amorphous InGaZnO4, H atom (neighbours In at 1.79 Å (which has 4 O), Zn at 1.99 Å (4 O); nearest O at 2.77 and 2.79 Å) at interstitial H (charge -1; as H on metal; nearest metals In at 1.8 Å, Zn at 2.0 Å, Ga at 2.9 Å, Ga at 3.0 Å and Ga at 3.2 Å) by HSE06 on r2SCAN geometries (remark: such values missed their lab check, which had only other elements; a learned potential made the glass; usually not the lowest form at this charge; includes a lasting rearrangement of the glass) → quadrupolar coupling C_Q(²H) 0.062 MHz, EFG tensor asymmetry 0.09
a-Al<sub>2</sub>O<sub>3</sub> (7.2 OH/nm²), reaction [C2H5O]* + Mo(NtBu)2(NMe2)2 → NMe2* + [C2H5O]Mo(NtBu)2(NMe2) (Mo(NtBu)2(NMe2)2 = bis(tert-butylimido)bis(dimethylamido)molybdenum) at a full inhibitor layer of ethanol (bound by EtOH + OH* → C2H5O* + H2O; 5.4 per nm²), less one molecule per cell,, 1.11 nm² supercell by optB88-vdW//r2SCAN+rVV10 (remark: not checked against measurements; crowded by its periodic images; from a constrained structure, not a true saddle; one patch of a glass that a learned potential made; the constraint may raise the top; the slab has a lower form) → activation energy from the adsorbed state 1.86 eV
2L WSSe (SeWS–SWSe, AbA BcB stacking), registry given bottom first, anions in caps by r2SCAN+rVV10 (remark: not checked against measurements) → VBM at Γ relative to the vacuum level above -4.783 eV, layer 1 character of the valence-band maximum (bottom layer = 1) 47 %, layer 2 character of the valence-band maximum (bottom layer = 1) 53 %, CBM at K vs. vacuum (top surface) -3.528 eV, proportion of the conduction-band-edge state localised in layer 1 from the bottom 100 %, proportion of the conduction-band-edge state localised in layer 2 from the bottom 0.00 %
GeCl<sub>2</sub>(OH)⁺ → GeCl(OH)⁺ + Cl (gas phase) by ωB97M-V//ωB97X-D3(BJ) (remark: not checked against measurements) → D(0 K) 3.52 eV
wurtzite Al0.75Sc0.25N with B on 8.33% of the cation sites, (0001) film at +2% biaxial strain, one quasi-random Al32Sc12B4N48 cell by r2SCAN+rVV10 (remark: not checked against measurements) → ε<sub>⊥</sub>(0) relative to c at fixed strain 9.91, ε<sub>∥</sub>(0) for E ∥ c at fixed strain 13.41
clean C54-TiSi<sub>2</sub>(001) surface, reaction MoO2Cl2 → MoO2Cl* + Cl* at a full inhibitor layer of aniline (bound by aniline → C6H6N* + H*; 4.5 per nm²), 1.57 nm² supercell by rev-vdW-DF2//r2SCAN+rVV10 (remark: not checked against measurements; other bonds change too; the slab has a lower form) → E(adsorbed products) − E(separated reactants) -0.72 eV
*CH<sub>3</sub>NCH<sub>2</sub> → *CH<sub>3</sub>NCH + *H over Mo(321) by RPBE//rev-vdW-DF2 → intrinsic activation energy of the surface step, from the adsorbed reactant 0.46 eV, transition-state energy referenced to the vapor-phase reactant -1.25 eV
bare wurtzite ZnO(10-10), reaction Zn* + TaCl5(g) → [1 Ta in Zn's place, with 3 Cl adsorbed]* + ZnCl2(g) at a top Zn atom (originally bonded to 3 O), 1.34 nm² cell by rev-vdW-DF2//r2SCAN+rVV10 (remark: not checked against measurements) → energy change of the conversion reaction -3.71 eV
AlN(10-10) fully covered with Al-OH and N-H groups (one OH per top Al, one H per top N), Hf atom (bonded to 4 Cl, and to 2 O of the surface) of intact adsorbed HfCl4, areal coverage of 1.08 per square nanometer by HSE06 ΔSCF on r2SCAN+rVV10 geometries (remark: not checked against measurements; the surface is metastable, as it has a lower form; less sure for a transition metal in a compound) → shift in Hf 4f7/2 core ionisation energy relative to hafnium attached to 4 Cl in HfCl<sub>4</sub> gas -2.31 eV
a-Ga-Zn-O (cation ratio Ga:Zn = 1:5), O atom (bonded to 4 Zn; 2.98 Å from the defect) at an O vacancy (charge +2; the missing O was bonded to 4 Zn; nearest metals Zn at 2.1 Å, Zn at 2.3 Å, Zn at 2.3 Å, Zn at 2.4 Å and Zn at 2.9 Å) by r2SCAN (remark: not checked against measurements; a learned potential made the glass; without the cell's charged background, about 0.2 eV higher per unit of positive charge; with the core hole its sign may differ) → O 1s binding energy shift in the initial-state approximation, relative to the O mean in the pristine film 0.21 eV, change in the atom's initial-state O 1s binding energy on introducing the defect 0.25 eV
2H-MoSe<sub>2</sub> (P63/mmc) with a substitutional P_Se density of 5.0×10²⁰ cm⁻³ (1.56% of the Se sublattice), non-SOC calculation, bulk layered phase, ordered array of charge-neutral dopants, undoped lattice constants from r2SCAN+rVV10 by r2SCAN on r2SCAN+rVV10 geometries (remark: the same calculation in HSE06 missed its lab check) → computed doped-minus-undoped band gap difference using the host-like band edges -0.060 eV
Σ33 [1-10](554) symmetrical tilt grain boundary in body-centered cubic tantalum by r2SCAN (remark: not checked against measurements) → ideal work of separation referenced to relaxed pristine surfaces 4.38 J/m2, Griffith work of fracture of the perfect crystal on the boundary planes 5.89 J/m2
the gas-phase reaction CH3C(CH2)NCH2 → CH2CNCH2 + CH3 by r2SCAN-D4//PBE0-D3(BJ) (remark: not checked against measurements) → reaction enthalpy at 298 K 315.2 kJ mol⁻¹
Ir (iridium) (space group Fm-3m, no. 225), point defect Mo<sub>Ir</sub> by PBEsol + defect scattering theory (remark: spin-orbit coupling would change it) → dilute-limit defect resistivity per at.% 1.74 μΩ cm per at.%
gas-phase reaction NbF4(NEtMe) → NbF4 + NEtMe by a collision-limit estimate on ωB97M(2)//PBE0-D3(BJ) (remark: not checked against measurements) → upper bound on log10(k∞/s⁻¹) at 200 °C -14.4, upper bound on log10(k∞/s⁻¹) at 300 °C -8.4, upper bound on log10(k∞/s⁻¹) at 400 °C -4.3
germanium (space group Fd-3m) with a substitutional lead concentration of 1.4×10²¹ atoms/cm³ (3.12 at.%), periodic charge-neutral doping, pristine r2SCAN lattice constants, SOC not included, using the L-valley conduction band edge by r2SCAN (remark: not checked against measurements) → energy of the zone-centre electron valley measured from the conduction-band edge, without doping -0.062 eV, doping-induced shift of the Γ valley relative to the conduction band edge 0.011 eV, energy of the Δ valley (0.81 of the way from Γ to X) above the conduction band minimum in the undoped host 0.346 eV, energy shift upon doping of the conduction valley at 0.81 of the Γ–X distance, measured from the band edge -0.005 eV
a-SiO<sub>2</sub> (4.1 OH/nm²), reaction [C4H12NSi]* + Ru(dmbd)(CO)3 → [C4H12NSi]Ru(dmbd)(CO)2* + CO (Ru(dmbd)(CO)3 = tricarbonyl(2,3-dimethylbutadiene)ruthenium) at a full inhibitor layer of bis(dimethylamino)dimethylsilane (bound by SiMe2(NMe2)2 + H* → SiC4H12N* + C2H7N; 2.1 per nm²), less one molecule per cell,, 1.45 nm² supercell by r2SCAN+rVV10 (remark: not checked against measurements; a higher saddle may lie on the way; an unconfirmed saddle; one patch of a glass that a learned potential made; the reference layer relaxed to a lower form; the slab has a lower form) → apparent barrier (transition state vs. separated reactants) 1.21 eV, activation energy from the adsorbed state 1.85 eV
substrate-free Hf<sub>0.5</sub>Zr<sub>0.5</sub>O<sub>2</sub> film 3 cation layers thick, cut parallel to the (110) plane of the non-polar Pbcn crystal, indices defined for lattice constants 5.0, 5.7, 5.2 Å, hafnium and zirconium occupying alternate planes, nothing adsorbed by r2SCAN+rVV10 (remark: not checked against measurements) → mean cation Bader charge Q<sub>B</sub> in cation layer 1 from the surface, averaged over the upper and lower faces 2.63 e, mean cation Bader charge Q<sub>B</sub> in cation layer 2 from the surface, averaged over the upper and lower faces 2.68 e
Hf (space group P63/mmc), interstitial O, most stable site, O next to 6 Hf, O taken from H2O with release of H2 by r2SCAN+rVV10 on rescaled r2SCAN geometries (remark: the same calculation in r2SCAN missed its lab check on heats of solution) → solution energy E<sub>sol</sub> excluding zero-point energy -3.66 eV, solution energy including r2SCAN zero-point energy -3.89 eV
MoP (space group P-6m2) by RPBE (remark: not checked against measurements) → electron-phonon coupling constant λ 0.273, λ<sub>tr</sub> along the a axis 0.313, transport electron-phonon coupling constant λ<sub>tr</sub> along c 0.340, logarithmically averaged phonon energy ħω_log 27.5 meV
HfO2/nitrided SiO2 on Si(001), O atom (bonded to 1 Si at 1.60 Å and 1 Hf at 1.95 Å with an angle of 130°; 0.8 Å into the amorphous SiO2 from the SiO2/HfO2 interface nearest the channel's lower face) in a stack by r2SCAN ΔSCF on HSE06 geometries (remark: atoms' shifts narrowly missed their lab check; one small model of the interface) → O 1s binding energy minus its mean inside the amorphous SiO<sub>2</sub> on the top side of the channel -0.84 eV
interstitial Ru in amorphous Ga<sub>2</sub>O<sub>3</sub>, defect charge +4, E<sub>F</sub> at mid-gap, mean over cells (lowest-energy site in each) by r2SCAN (remark: not checked against measurements; a learned potential made the glass) → E<sub>sol</sub> (ref. bulk Ru) 0.80 eV, insertion energy relative to an isolated Ru atom -5.47 eV
gas-phase dissociative electron attachment e⁻ + SiPhF2 → SiPhF⁻ + F by ωB97M-V//ωB97X-D3(BJ) (remark: not checked against measurements) → thermochemical onset at 0 K 4.15 eV
diamond cubic silicon, As<sub>Si</sub>–Pt<sub>Si</sub> complex, charge -1, spin 1, about C3v symmetry, nucleus: As with 3 Si at 2.37 Å and 1 Pt at 2.42 Å, part of the defect, 2.42 Å from the atom with the most spin by DD-PBE0 on HSE06 geometries (remark: the ground state is unsure; sensitive to the k-mesh; the isotropic part lacks core polarization) → isotropic hyperfine coupling to arsenic-75 -37.6 MHz, b(⁷⁵As) (anisotropic hf term, A∥ = a + 2b) -1.05 MHz
germanium dangling bond backed by three germanium atoms near the interface between nitrided GeO<sub>2</sub> and (001) germanium, in the germanium, 0.9 Å away from interface 1 by HISS (remark: one site in one model; one charge is only metastable; the same calculation in HSE06 failed its lab check on Si and SiC) → trap energy E<sub>T</sub> − E<sub>V</sub> for the +1/0 transition, referenced to the Ge valence band -0.35 eV
Yb-doped polar orthorhombic Hf<sub>0.5</sub>Zr<sub>0.5</sub>O<sub>2</sub> (Pca2₁) with Yb on 12.5% of cation sites and charge-compensating vacancies on 3.12% of O sites, relaxed lattice parameters and positions (zero stress), one Hf<sub>14</sub>Zr<sub>14</sub>Yb<sub>4</sub>O<sub>62</sub> SQS, no configurational averaging by HSE06 (remark: not checked against measurements; 4f levels left out) → computed energy gap (counting any defect levels) 5.37 eV
fourth transition state in the aqueous cleavage of the Si-O bond of Si(NH2)(OH)2-OSiH3 (a cluster model of silicon oxynitride) by acid hydrolysis with H3O⁺, 3 further explicit waters, etchant at 1 mol/L, associative path; at this point: Si-O breaks by ωB97M-V/SMD//B3LYP-D4 → Si-O Wiberg bond order (bond to the leaving group) 0.25, IAO partial charge of the central Si 1.89 e, IAO partial charge of the leaving oxygen atom -0.86 e
β-silicon nitride (space group P6<sub>3</sub>/m, no. 176), Si<sub>N</sub>–V<sub>N</sub> complex, first N site 3-coordinate by Si, mean 1.73 Å, second N site 3-coordinate by Si, mean 1.74 Å, spin-only moments 0 μB (charge +2) and 1 μB (charge +1), charge +2 in a higher-lying local minimum by HSE06 → ΔQ (+2/+1) 2.16 amu^½ Å, maximum ionic displacement between the +2 and +1 charge states 0.27 Å
missing O atom near the interface of amorphous HfO<sub>2</sub> with amorphous InGaZnO<sub>4</sub>, 2.0 Å into the amorphous InGaZnO4 from interface 2, total charge 0, reaction: the O vacancy + H2 → 2 H on its cations by HSE06 + transition-state theory with a kT/h prefactor (remark: one path at one site in one model; not checked against measurements) → common logarithm of the forward rate coefficient in s⁻¹, with zero-point correction, at 125 °C 2.9, common logarithm of the forward rate coefficient in s⁻¹, with zero-point correction, at 400 °C 7.2, decadic logarithm of the ZPVE-corrected rate constant of the reverse reaction in s⁻¹ at 125 °C -1.0, decadic logarithm of the ZPVE-corrected rate constant of the reverse reaction in s⁻¹ at 400 °C 4.9
gaseous InHBr2, name: dibromohydridoindium by ωB97M-V//ωB97X-D3(BJ) → Br 4p character of the vertically ionized orbital 96 %, root-mean-square orbital radius r<sub>rms</sub> of the electron removed by vertical ionization 1.9 Å
Si(OH)<sub>3</sub>-OSiH<sub>3</sub> + NH<sub>2</sub>OH(aq) (Si–O cleavage, attack via the etchant's O, SiO<sub>2</sub> cluster model), associative pathway, 3 additional explicit waters, etchant concentration 1 mol/L by ωB97M-V/SMD//B3LYP-D4 (remark: this method missed its lab check; the change with temperature is unreliable) → overall free-energy barrier ΔG‡ (80 °C, largest climb from the reactants or any earlier minimum) 98.4 kJ mol⁻¹, lg(k/s⁻¹) per bond from Eyring theory at 80 °C and c(etchant) = 1 mol/L -1.7
gas-phase reaction IrCl(PF3)2 + SiH4 → IrH(PF3)2 + SiH3Cl by ωB97M-V//PBE0-D3(BJ) (remark: not checked against measurements) → reaction enthalpy at 298 K 35.3 kJ mol⁻¹, ΔG (298 K, 1 bar) 25 kJ mol⁻¹, ΔG (500 K, 1 bar) 18 kJ mol⁻¹, ΔG (700 K, 1 bar) 10 kJ mol⁻¹